Task: estimate the PBEsol result for HfTiV2N4 (11-20) in R3m, no. 160 (4.5 Å thick film).
Answer: surface energy per unit area 2.64 J m-2

Q: What does r²SCAN give for cadmium on the copper site (Cd_Cu) in AgCuF6 in R-3, no. 148 (1 out of 4)?
A: The cell parameter a is 5.042 Å, the lattice parameter c is 14.04 Å, the mean distance between the dopant and its 6 nearest neighbours is 2.161 Å and the relative change in mean atomic volume is 3.195 %.

Q: What does HSE06 give for Ag5Cu4 (010) in Fmmm, no. 69 (4.0 Å thick film) (remark: doubtful: it includes the strain energy of another functional's geometry)?
A: The surface energy per unit area is 1.01 J m-2.

Q: What does HSE06 give for boron on the carbon site (B_C) in Ti3ZnCN in P-3m1, no. 164 (1 out of 8)?
A: The substitution energy E_sub is 1.46 eV.